| Compound | Symmetry | Theory | Formation energy per atom [eV per atom] |
|---|---|---|---|
| Sn<sub>4</sub>AsSe<sub>3</sub> | I4/mmm | r2SCAN+rVV10 | -0.33 |
| NpCu<sub>3</sub>Br<sub>8</sub> | R-3m | r2SCAN+rVV10 | -0.88 |
| Nb<sub>2</sub>CSb MAX phase | P6<sub>3</sub>/mmc | DFT (r2SCAN) | -0.48 |
| CrZnCsCl<sub>6</sub> | P312 | r2SCAN+U+rVV10 | -1.59 |
| C11H13NO | P21 | r2SCAN+rVV10 | -0.16 |
| Sc<sub>5</sub>GeBi<sub>2</sub> | Pnma | DFT (r2SCAN) | -0.79 |
| La<sub>4</sub>Sr<sub>3</sub>O<sub>9</sub> | R3 | DFT (r2SCAN) | -3.31 |
| LiNa<sub>2</sub>Br<sub>3</sub> | Immm | r2SCAN+rVV10 | -1.76 |
| Sr<sub>6</sub>Ge<sub>2</sub>N | P2<sub>1</sub>/c | DFT (r2SCAN) | -0.66 |
| CoFeZr<sub>4</sub>P<sub>2</sub> | Pm | DFT (r2SCAN) | -0.89 |
| ordered TlIn<sub>0.5</sub>Ga<sub>0.5</sub>Se<sub>2</sub> | I-4 | r2SCAN+rVV10 | -0.61 |
| GaLa<sub>8</sub>Sb<sub>5</sub> | I-4 | r2SCAN+rVV10 | -1.21 |
| Ca2Pd3AgGe4 | P-4m2 | DFT (r2SCAN) | -0.57 |
| Rh<sub>6</sub>WV<sub>3</sub> | P2<sub>1</sub>/m | DFT (r2SCAN) | -0.34 |
| Ga<sub>2</sub>Ni<sub>4</sub>YLa | P-6m2 | DFT (r2SCAN) | -0.52 |
| Zn<sub>4</sub>Ca<sub>2</sub>Ba | Immm | DFT (r2SCAN) | -0.21 |
| LaSn2Bi | P4/mmm | r2SCAN+rVV10 | -0.59 |
| MgCoMn3O8 | C2/m | r2SCAN+U | -1.92 |
| K<sub>2</sub>F<sub>3</sub> | Imma | DFT (r2SCAN) | -2.38 |
| Hf2Zr2O | P4/mmm | DFT (r2SCAN) | -1.16 |
| VNiMg<sub>30</sub>O<sub>32</sub> | P4/mmm | r2SCAN+U | -2.96 |
| ordered Hf<sub>0.5</sub>Ti<sub>0.5</sub>Fe | P4/mmm | DFT (r2SCAN) | -0.14 |
| La<sub>4</sub>Ba<sub>3</sub>Te<sub>8</sub> | C2/m | r2SCAN+rVV10 | -1.89 |
| ordered Ba<sub>0.5</sub>Ca<sub>0.5</sub>AgSb | P-3m1 | r2SCAN+rVV10 | -0.86 |